Computed values

PBEsol ΔSCF on r2SCAN+rVV10 geometries gives a surface O atom (bonded to 2 Al, and to Hf of the adsorbate; level with the adsorbate-free surface's top heavy atom; one of 3 alike) beside the adsorbed product of the step O-H* + (O)2HfCl2* → (O)3HfCl* + HCl (earlier: HfCl4 binds at O-H and loses Cl as HCl, then the grafted group loses Cl as HCl to another O-H) on hydroxylated α-Al2O3(0001) (15.3 bridging OH/nm²) (adsorbate coverage of 0.73 per nm²) (remark: its lab check passed, but had no case like this; the product may have lower forms) a core-level O 1s binding energy (from the vacuum level of the adsorbate-free surface, calibrated to one measured line) of 534.45 eV and a core-level O 1s binding-energy shift (relative to the substrate's own line) of 0.11 eV.
PBEsol ΔSCF on r2SCAN geometries predicts that an O atom (bonded to 4 Hf at 2.07 to 2.33 Å; 4.1 Å into the monoclinic HfO2(010) from the electrode's outer plane) in a stack of monoclinic HfO2(010) between Pt(111) electrodes (remark: atoms' shifts narrowly missed their lab check; one small model of the interface; the oxide's binding energies are probably too high) has a core-level O 1s binding energy (from the Fermi level, calibrated to one measured line) of 530.65 eV.
HSE06 ΔSCF on r2SCAN+rVV10 geometries gives a surface O atom (bonded to H and Si, and to Zr of the adsorbate; donating an H bond to O; 0.1 Å above the adsorbate-free surface's top heavy atom; one of 2 alike) beside intact adsorbed ZrCl4 on (0001) surface of α-quartz (SiO2) with 9.7 geminal silanol groups per nm² (adsorbate coverage of 0.70 per nm²) (remark: its lab check passed, but had no case like this) a core-level O 1s binding energy (from the vacuum level of the adsorbate-free surface, calibrated to one measured line) of 538.92 eV and a core-level O 1s binding-energy shift (relative to the substrate's own line) of 0.94 eV.
PBEsol ΔSCF on r2SCAN+rVV10 geometries predicts that a surface O atom (bonded to 2 Ga, and to Hf of the adsorbate; 1.7 Å below the adsorbate-free surface's top heavy atom) beside the adsorbed product of the step O-H* + Hf(NMe2)4 → O-Hf(NMe2)3* + HNMe2 on OH-terminated β-Ga2O3(010) with 5.8 terminal and 5.8 bridging hydroxyls per nm² (adsorbate coverage of 0.73 per nm²) (remark: its lab check passed, but had no case like this; the product may have lower forms) has a core-level O 1s binding energy (from the vacuum level of the adsorbate-free surface, calibrated to one measured line) of 535.14 eV and a core-level O 1s binding-energy shift (relative to the substrate's own line) of -0.64 eV.